| Formula | Space group | Case | Theory | Calculated direct band gap [eV] |
|---|---|---|---|---|
| rhombohedral In$_6$WO$_{12}$ | R-3, No. 148 | +3.6% strain along the [0001] axis, no transverse cell relaxation | GGA-PBEsol | 1.869 |